First-principles data

Within r²SCAN, Al₆Cd₄PoO₁₂ (I-43m) is found to have a CBM effective mass of 0.34 m_0.

Within r2SCAN+U, PuEuF₆ (R-3m) is found to have a m(Eu) of 6.25 μ_B and a m(Pu) of 4.04 μ_B.